Calculated properties

N occupying the oxygen site in a-InGaZnO4, mean across 4 sites, local environment of the replaced O: 3 × In + 1 × Zn | HSE06 hybrid DFT (remark: a learned potential made the glass; not checked against measurements, and a related check on crystals missed) | O vacancy filling energy relative to ½N2 (q = 0 empty, q = -1 filled, EF at the CBM, negative if exothermic) 0.45 eV | O vacancy filling energy relative to ½N2 (q = +2 empty, q = -1 filled, EF at the CBM, negative if exothermic) -0.50 eV